Compound; Symmetry; System; measured; Functional; Ionization energy [eV]
CGeSi2; R3m, no. 160; (11-20) surface plane, 3.4 Å slab; -; DFT-r2SCAN; 5.02
GaN2Sc; P3m1, no. 156; (11-20) surface plane, 6.7 Å slab; -; PW91; 4.53
SnGe; F-43m; (110) surface, 8.7 Å film, hydrogen-capped; -; DFT-HSE06; 4.83
AgBaBi; P63/mmc, no. 194; (11-20) surface plane, 4.9 Å slab; -; DFT-r2SCAN; 3.74
alpha-cristobalite SiO2; P41212; (001) surface, 8.6 Å film; SiO2 (amorphous): ionisation energy 9.4 eV; DFT (LDA); 8.18
AlGa3InP5; R3m, no. 160; (11-20) surface plane, 5.9 Å slab; -; DFT-r2SCAN; 5.69
MgSnAs2; R3m; (11-20) surface, 4.3 Å film; -; DFT-PBEsol; 5.42
CuPt-ordered AsGa2P; R3m, no. 160; (11-20) surface plane, 8.0 Å slab; -; RPBE; 4.97